Simulation summary

cubic CaTiF6 (Fm-3m), (001) slab, 4.1 Å thin film / DFT-PBEsol / γ_surf: 0.35 J/m2
triclinic CoPt4Cu5 (P-1), (001) slab, 11.3 Å thin film / MACE-MPA-0 (machine-learned potential) / γ_surf: 1.63 J/m2
K3InBr4 (I4/mmm), (100) surface, 9.8 Å film / DFT-r2SCAN / γ_surf: 0.12 J/m2
KGaPo2 (I4/mcm), (101) surface, 8.2 Å film / DFT-r2SCAN / γ_surf: 0.27 J/m2
tetragonal Sc5PdGa4 (P4/mmm), (110) slab, 9.4 Å thin film / DFT-r2SCAN / γ_surf: 1.29 J/m2
cubic MoO2 (Fm-3m), (311) slab, 8.9 Å thin film / r²SCAN+SOC (remark: doubtful: it includes the strain energy of another functional's geometry) / γ_surf: 2.15 J/m2
NbIr4Al5 (P4/mmm), (110) surface, 8.4 Å film / r²SCAN+SOC (remark: doubtful: it includes the strain energy of another functional's geometry) / γ_surf: 2.11 J/m2
tetragonal BaMnFeP2 (I-4m2), (100) slab, 5.7 Å thin film / DFT-PBEsol / γ_surf: 1.55 J/m2
monoclinic AgCuO2 (P2_1/c), (010) slab, 9.8 Å thin film / DFT-PBEsol / γ_surf: 1.14 J/m2
fluorite-type PtSn2 (Fm-3m), (110) surface, 11.4 Å film / r²SCAN+SOC / γ_surf: 0.66 J/m2
tetragonal ordered InP0.2As0.4Sb0.4 (I-4m2), (100) slab, 6.6 Å thin film / DFT-r2SCAN / γ_surf: 0.55 J/m2
AgInTiS3 (Cmcm), (010) surface, 15.1 Å film / DFT (LDA) (remark: doubtful: it includes the strain energy of another functional's geometry) / γ_surf: 0.52 J/m2
cubic Y2PdGa (Fm-3m), (110) slab, 7.4 Å thin film / DFT (LDA) / γ_surf: 1.19 J/m2
monoclinic Pb3SnS4 (P2_1/m), (010) slab, 10.3 Å thin film / HSEsol (remark: doubtful: it includes the strain energy of another functional's geometry) / γ_surf: 0.37 J/m2
KBiS2 (P-3m1), (10-10) surface, 7.0 Å film / TPSS (remark: doubtful: it includes the strain energy of another functional's geometry) / γ_surf: 0.25 J/m2
monoclinic MgHf5N6 (C2/m), (010) slab, 9.5 Å thin film / vdW-DF2 (remark: doubtful: it includes the strain energy of another functional's geometry) / γ_surf: 2.59 J/m2